[r2SCAN molecular dynamics] 1L MoS2 with 1.4 Cl_S substitutions per nm², recoil ejection of MoCl from the surface, collective outward surface-normal recoil of 15.32 eV on MoCl with its co-shared ligands, 5 Mo-S and 2 Cl-Mo substrate bonds, Mo 1.77 Å below the highest atom, 1.40 nm² cell, 0 K, one trajectory: normal translational energy of MoCl at t = 12.62 fs = 11.80 eV, normal translational energy of MoCl at t = 24.62 fs = 7.65 eV, normal translational energy of MoCl at t = 42.08 fs = 5.75 eV, normal translational energy of MoCl at t = 60.36 fs = 5.26 eV, normal translational energy of MoCl at t = 78.56 fs = 4.78 eV, normal translational energy of MoCl at t = 96.86 fs = 3.99 eV